DFT results

Ru4Ta2W3 (space group P-3m1), with the lattice vectors of Ta2W3Mo4 by BEEF-vdW (remark: doubtful) → N(E) within ~0.2 eV of EF 1.266 states/eV per atom
Cl4InOOs (space group C2/m) by rVV10 → N(E) within ~0.2 eV of EF 0.361 states/eV per atom, Hill-averaged shear modulus GH 23.93 GPa, VRH-averaged elastic modulus E 59.80 GPa, ν_VRH 0.250
AuInNi (space group F-43m) by GGA-PBEsol → N(E) within ~0.2 eV of EF 0.662 states/eV per atom, avg. Fermi velocity vF 6.363 10⁵ m/s, C11 103.0 GPa, C12 117.8 GPa, C44 -12.83 GPa
hexagonal close-packed Pb by AM05+SOC → N(E) within ~0.2 eV of EF 0.631 states/eV per atom, avg. Fermi velocity vF 9.695 10⁵ m/s